At the DFT-r2SCAN level, HfNi2Ga on CdSe(000-1) shows an areal energy density of the interface of -0.17 J/m2.

According to DFT-r2SCAN, Ti2Cu3 on Ge(001) has an areal energy density of the interface of -0.30 J/m2.

According to DFT-r2SCAN, AlGaN$_{2}$(0001) covered by PtSn has an areal energy density of the interface of 1.76 J/m2.

According to DFT-r2SCAN, 3C-SiC(110) covered by Ta has an areal energy density of the interface of 1.77 J/m2.

At the DFT-r2SCAN level, 3C-SiC(110) covered by CaAl$_{2}$ shows an areal energy density of the interface of 1.80 J/m2.

According to DFT-r2SCAN, AlAs(110) covered by TaSi$_{2}$ has an areal energy density of the interface of 1.69 J/m2.

At the DFT-r2SCAN level, ZnS(001) covered by ZrSi$_{2}$ shows an areal energy density of the interface of -0.28 J/m2.

At the DFT-r2SCAN level, diamond(110) covered by Ti$_{2}$Pd shows an areal energy density of the interface of 2.28 J/m2.